gaseous GaMe(SMe)⁻, singlet, anion of: (methanethiolato)(methyl)gallium by ωB97X-D3(BJ) -> zero-point energy 1.983 eV
rutile TiO2 with 1 Mg for Ti and 1 O vacancy in 8 formula units, lowest arrangement found, (110) film at -2% biaxial strain, space group Cm by LDA (remark: not checked against measurements; for one orientation of the dopants) -> strain energy with respect to the stress-free structure 40.1 meV per formula unit, average in-plane stress σ_avg (> 0 for tension) -10.8 GPa